{"compound": "SrPr3Te4", "space_group": "Pm-3m", "method": "r2SCAN, from the optical spectrum", "intraband plasma frequency [eV]": 4.76}
{"compound": "Cu3AuO2", "space_group": "I4132", "system": "temperature: 600, bands: hse06, carriers: electrons, doping: 19", "method": "r2SCAN's bands fitted to HSE06's (with spin-orbit coupling)", "energy gap Eg of the band structure used, at the HSE06+SOC level [eV]": 1.54}
{"compound": "KNaSb2Se4", "space_group": "P2/c", "system": "(100) surface", "method": "r2SCAN+rVV10", "surface energy γ [J/m^2]": 0.35}
{"compound": "AcB4", "space_group": "P4/mbm", "method": "r²SCAN", "electron-phonon resistivity at 300 K [μΩ cm]": 21.3}
{"compound": "Ti2B2C", "space_group": "R-3m", "method": "phonons alone in r2SCAN, at 300 K", "electron λ_mfp (300 K, r2SCAN, any SOC correction applied) [nm]": 29.4, "ρph(300 K) [μΩ cm]": 8.51}
{"compound": "HfGe4S6", "space_group": "R3c", "system": "(13-41) surface", "method": "r2SCAN+rVV10", "remark": "perhaps lowered by a distortion", "surface energy γ [J/m^2]": 0.23}
{"compound": "Ca3ReN3", "space_group": "Cmcm", "system": "(100) surface", "method": "r²SCAN", "work function φ [eV]": 1.85}
{"compound": "BaCu14O8", "space_group": "F222", "system": "temperature: 300", "method": "Boltzmann equation in r2SCAN+U", "average lattice thermal conductivity at room temperature (r2SCAN+U) [W m-1 K-1]": 1.07, "lattice thermal conductivity along the least conductive direction at room temperature (BTE, r2SCAN+U) [W m-1 K-1]": 0.78, "r2SCAN+U Boltzmann-transport phonon thermal conductivity anisotropy factor (highest/lowest direction) at room temperature": 1.83, "average phonon linewidth-to-frequency ratio at room temperature from the Boltzmann transport equation with r2SCAN+U [%]": 3.44, "relative contribution of phonon coherences to the lattice thermal conductivity at room temperature (BTE, r2SCAN+U) [%]": 32.02}
{"compound": "HgTe6", "space_group": "C2", "method": "r2SCAN+rVV10", "theoretical density [g/cm3]": 6.86, "energy relative to the most stable decomposition products [meV/atom]": 3, "cohesion energy [eV/atom]": 2.27}
{"compound": "P2-NaCoO2", "space_group": "P63/mmc", "method": "r2SCAN+U", "net spin moment [Bohr magnetons per atom]": 0.00}
{"compound": "ZnRh2Se4", "space_group": "Fd-3m", "system": "temperature: 600, bands: hse06, carriers: electrons, doping: 19", "method": "phonons at Γ and the response to a field (r2SCAN+rVV10)", "zero-frequency dielectric constant ε(0) given to AMSET": 15.3, "effective polar-optical-phonon (POP) energy [meV]": 20}
{"compound": "Ca3SnTe4", "space_group": "R-3m", "method": "QSGW", "theoretical energy band gap [eV]": 2.35}
{"compound": "Pt2SnBi", "space_group": "P-6m2", "method": "r²SCAN", "electron-phonon resistivity at 300 K [μΩ cm]": 13.0}
{"compound": "CuAl4O8H3", "space_group": "R-3m", "method": "a symmetry test for piezoelectricity", "largest ratio of the squared effective piezoelectric coefficient e31,f to the absolute permittivity [GPa]": 0.0, "hydrostatic piezoelectric strain constant [pC/N]": 0.0, "maximum shear-mode piezoelectric charge coefficient [pC/N]": 0.0, "largest squared coupling factor of the thickness-shear mode [%]": 0.0}
{"compound": "TiTaO3N", "space_group": "P21", "method": "r²SCAN", "theoretical Eg^dir [eV]": 2.70, "theoretical band gap in the presence of spin-orbit coupling [eV]": 2.53}
{"compound": "LiMgPt", "space_group": "F-43m", "method": "r²SCAN", "heat of formation [eV/atom]": -0.44}
{"compound": "Li5Cu(PO4)2", "space_group": "P21/m", "system": "element: O, hole: whole", "method": "r²SCAN", "E(first peak) − E(first inflection) [eV]": 2.1}
{"compound": "ThB2C", "space_group": "Pmma", "system": "spin-orbit: if heavy", "method": "Ziman's formula (on r2SCAN's electron-phonon coupling, with PBEsol's spin-orbit correction)", "d ln ρe-ph/dT at room temperature (r2SCAN, SOC-corrected where applicable) [% per K]": 0.491}
{"compound": "Mg2GaSbN4", "space_group": "Pmn21", "method": "r²SCAN", "theoretical density [g/cm3]": 4.79, "energy relative to the most stable decomposition products [meV/atom]": 15, "cohesion energy [eV/atom]": 4.06}
{"compound": "ScGaTi2NbSbO12", "space_group": "Cm", "method": "r²SCAN", "heat of formation [eV/atom]": -2.79}
{"compound": "Ba8HfTi7O24", "space_group": "I4mm", "method": "r²SCAN", "net spin moment [Bohr magnetons per atom]": 0.00}
{"compound": "Co7NiSi16", "space_group": "Fm-3m", "method": "anisotropic Eliashberg theory in r2SCAN", "anisotropic Migdal–Eliashberg critical temperature Tc (r²SCAN, SOC-corrected where applicable) [K]": 0.1}
{"compound": "Ba3BiN", "space_group": "P63/mmc", "method": "r²SCAN", "B0 [GPa]": 27}
{"compound": "BeB2CN4", "space_group": "Pmmn", "method": "HSE06+D3", "average lattice thermal conductivity without isotope scattering at room temperature from the Boltzmann transport equation using HSE06 [W m-1 K-1]": 75.94}